Calculated properties

formula	case	method	remark	shortest bond length C-H [Å]	longest bond length C-H [Å]	bond length C-N [Å]	height above the adsorbate-free surface's top heavy atom [Å]
silanol-terminated SiO$_{2}$ (α-cristobalite, (101) face) with 4.9 single ≡Si–OH sites per nm²	C atom (in C6H17HfN2O2; bonded to 3 H and N; one of 2 alike) of the adsorbed product of the step O-Hf(NEtMe)3* + H2O2 → O-Hf(NEtMe)2(OOH)* + HNEtMe (earlier: Hf(NEtMe)4 binds at O-H and loses NEtMe as HNEtMe), adsorbed at an areal density of 0.61/nm²	r²SCAN+rVV10	the product may have lower forms	1.09	1.10	1.45	3.8